Calculated properties

[r²SCAN+rVV10] MeCHO adsorbed on amorphous SiO2 with 4.1 OH per nm², coverage 0.69 per nm², intact (remark: one small patch, and a learned potential made the glass; the surface is metastable, as it has a lower form; at best metastable, as a reacted form is lower in r2SCAN+rVV10): surface deformation energy = 0.20 eV, adsorbate distortion energy = 0.02 eV, interaction term of the adsorption energy, with adsorbate and surface in their deformed geometries = -1.20 eV, nonlocal vdW term of the adsorption energy = -0.22 eV
[r²SCAN+rVV10//rev-vdW-DF2] reaction CH3C(CH)CH2* + O* → CH2C(CH)CH2* + OH* on the Ru(10-15) surface (remark: the same calculation in rev-vdW-DF2 missed its lab check): activation energy E_a (reference: reactants adsorbed separately) = 1.50 eV
[r²SCAN+rVV10 with HSE06 band edges] zinc blende gallium antimonide, point defect Mo_Ga: highest stable charge state = 1 e
[hybrid DFT (HSE06)] rutile stannic oxide, V_Sn-V_O associate, charge -1, spin 1/2, about C1 symmetry, nucleus: Sn with 6 O at 2.02 to 2.08 Å, 2.07 Å from the atom with the most spin (remark: the isotropic part lacks core polarization): smallest-magnitude ¹¹⁹Sn A-tensor principal component = 223 MHz, ¹¹⁹Sn hyperfine A-tensor eigenvalue with the second-largest absolute value = 231 MHz, largest-magnitude principal value of the ¹¹⁹Sn hyperfine tensor = 243 MHz
[r²SCAN+rVV10] amorphous Si2N2O surface model with NH2, OH and NH groups at respective areal densities of 1.7, 3.4 and 3.4 nm⁻², reaction N-H* + MoCl5 → N-MoCl4* + HCl at a full inhibitor layer of (dimethylamino)trimethylsilane (bound by SiMe3(NMe2) + H* → SiC3H9* + C2H7N; 2.5 per nm²), less one molecule per cell,, surface cell area 1.18 nm² (remark: not checked against measurements; its edge-sharing tetrahedra may be unusually reactive; one patch of a glass that a learned potential made; the slab has a lower form): transition-state level, with the zero of energy at the separated reactants = 0.26 eV, barrier height measured from the adsorbed state = 0.99 eV, inhibitor-induced shift in transition-state energy (inhibited minus uninhibited surface, each at its best site) = 0.81 eV, reaction energy with the products still adsorbed, referenced to the separated reactants = -0.21 eV, ΔE, separated reactants → separated products = 0.06 eV
[transition-state theory on rev-vdW-DF2//r²SCAN+rVV10] clean (111) facet of Cu, tetrakis(dimethylamido)hafnium adsorbed on a full inhibitor layer of HCOOH (bound by HCOOH → CHO2* + ½ H2; 6.7 per nm²), lateral cell area 1.48 nm², under 10 Pa of gas (remark: not checked against measurements; with estimated vibrations): log10(θ) at adsorption-desorption equilibrium for the intact molecule, 250 °C, reactions ignored = -11.4
[r²SCAN with HSE06 band edges] tetragonal germanium oxide, point defect Si_Ge, μ_i = μ_i(pure element) for every species (remark: not checked against measurements): formation energy (E_F = E_g/2) = -2.91 eV, equilibrium charge state for a mid-gap Fermi level = 0.00 e
[r²SCAN+rVV10] t-ZrO2:Y (P42/nmc) with 18.8% Y on the cation sublattice and 4.69% charge-compensating V_O on the O sublattice, 0 GPa, Zr26Y6O61 quasirandom supercell, single configuration (remark: not checked against measurements; nearer to cubic than to tetragonal): B_H = 189 GPa, shear modulus G (VRH) = 70 GPa
[rev-vdW-DF2//r²SCAN+rVV10] HfBr4 adsorbed on amorphous Si3N4 with 4.3 NH2 and 4.3 NH per nm², intact molecule, surface coverage 0.86 nm^-2 (remark: not checked against measurements; one small patch, and a learned potential made the glass; the surface is metastable, as it has a lower form; at best metastable, as a reacted form is lower in r2SCAN+rVV10): E_slab+ads − E_slab − E_ads,free = -1.78 eV
[a mean-field microkinetic model on rev-vdW-DF2 (worse than guessing on published processes)] thermal atomic layer deposition of TaSi2 from TaBr5 followed by SiH3N(CH3)2 on the Si-terminated TaSi2(10-12) surface, doses: 10 Pa for 2 s then 100 Pa for 10 s, with 5 s purges (remark: this model missed its lab check; some by-products' volatility is assumed; saturation is unsure, as dense layers rebuild the surface; no growth of TaSi2, with solid Si3N4 favoured; that may be false, as this functional puts deposition too far uphill): net Si GPC at 100 °C = 0.00 atoms/nm², net Ta GPC at 100 °C = 0.00 atoms/nm²
[a collision-limit estimate on r²SCAN-D4//PBE0-D3(BJ)] gas-phase reaction Lu(OiPr)3 → Lu(OiPr)2 + OiPr (remark: not checked against measurements): log10 k_∞ (s⁻¹), upper bound, 200 °C = -28.9, log10 k_∞ (s⁻¹), upper bound, 300 °C = -20.6, log10 k_∞ (s⁻¹), upper bound, 400 °C = -14.8
[rev-vdW-DF2//r²SCAN+rVV10] 2×1-reconstructed Si(001), otherwise Cl-terminated, reaction H* + H* → H2(g) (recombinative desorption) at the two atoms of one dimer (Si-H and Si-H), 2.36 nm² supercell (remark: r2SCAN+rVV10 missed its lab check on barriers): E_a = 2.50 eV, reverse barrier from the adsorbed products = 0.58 eV
[DFT (r2SCAN)] Σ9 (552)/(-1-12)[1-10] asymmetric tilt grain boundary in CsCl-type IrAl: shortest aluminum-aluminum distance = 2.63 Å, minimum Al-Ir distance = 2.32 Å, shortest iridium-iridium distance = 2.76 Å
[PBEsol on r²SCAN+rVV10 geometries] perovskite-phase CaTiO3 with La occupying 3 of the Ca sites and Al occupying 3 of the Ti sites in 8 formula units, space group P1, single quasi-random configuration, relaxed stress-free cell, referred to pseudocubic axes a ≤ b ≤ c (remark: not checked against measurements): ⟨Z*_aa⟩ of Ti = 6.37 e, mean Born charge of titanium in the b direction = 6.43 e, Born effective charge along c averaged over all Ti ions = 5.72 e, ⟨Z*_aa⟩ of Al = 3.25 e, mean Born charge of aluminum in the b direction = 3.24 e, Born effective charge along c averaged over all Al ions = 3.79 e
[scalar-relativistic LDA] pair of neutral K and W atoms in vacuum, lowest electronic state found, head-on collision, vs. center-of-mass energy (remark: not checked against measurements): minimum internuclear distance at a collision energy of 300 eV = 0.838 Å, minimum internuclear distance at a collision energy of 1000 eV = 0.604 Å, minimum internuclear distance at a collision energy of 3000 eV = 0.4293 Å
[RPBE//rev-vdW-DF2] IrSi(011) surface step from IrCl(CO)3* + SiH3* to Ir(CO)3* + SiH3Cl* (terminating layer Si, crystal axes b < a < c) (remark: this method puts whole depositions too far uphill): energy change of the surface reaction, each species adsorbed on its own = 0.76 eV
[LAK] stack of monoclinic HfO2(010) between TiN(001) electrodes with 3.7 more O per nm², interface (1) (remark: one small model of the interface; the same calculation in HSE06 failed its lab check on electron barriers): p-type SBH, E_F − E_VBM(oxide) = 2.99 eV
[ωB97M-V/SMD//B3LYP-D4] H2O2 + SiH(GeH3)3 reaction yielding H2O + Si(OH)(GeH3)3 in water, un-ionized molecules at 1 M in pure water, without explicit solvation (remark: checked against only a few measurements): reaction Gibbs energy Δ_rG at 25 °C = -396.9 kJ/mol, electronic energy change of the reaction = -412.3 kJ/mol
[HSE06-D3//r²SCAN+rVV10] N2H4 adsorbed on fluorinated wurtzite ZnO(10-10), with 11.9 F per nm², coverage 0.75 per nm², intact (remark: not checked against measurements; the surface is metastable, as it has a lower form; a bond of the surface opens): E_slab+ads − E_slab − E_ads,free = -1.76 eV
[RPBE//rev-vdW-DF2] scission of SiOCH3* into CH3O* and Si* on an Si-terminated NbSi2(10-12) surface: activation energy from the adsorbed reactant = 1.14 eV
[rev-vdW-DF2] the reaction SiClI2* → SiClI* + I* on Si-terminated NiSi2(111) (remark: not checked against measurements): energy change of the surface reaction, each species adsorbed on its own = -0.09 eV
[r²SCAN + T-matrix and Boltzmann transport] 3C-SiC (F-43m), P on Si's site, charge +1, no free-carrier scattering (remark: this method missed its lab check on dopants that give free carriers; the defect's scattering is probably a little low): κ_lat(300 K) at a defect concentration of 1×10¹⁷ cm⁻³ = 505 W/mK, lattice thermal conductivity at 300 K for a defect concentration of 1 × 10¹⁸ cm⁻³ = 505 W/mK, κ_lat(300 K) at a defect concentration of 1×10¹⁹ cm⁻³ = 503 W/mK, lattice thermal conductivity κ_L (300 K, 1e20 defects/cm³) = 483 W/mK, 300 K lattice thermal conductivity at a defect density of 1E21 cm-3 = 380 W/mK
[ωB97M-V//ωB97X-D3(BJ)] the gas-phase dissociative electron attachment e⁻ + IrMeF3 → IrMeF2⁻ + F (remark: not checked against measurements; a ground state's spin is unsure): thermochemical onset at 0 K = 0.48 eV
[PBE0-D3(BJ)//ωB97X-D3(BJ)] gas-phase dissociation Al(vinyl)2 → Al(vinyl) + C2H3 (remark: not checked against measurements): BDE(0 K) = 2.32 eV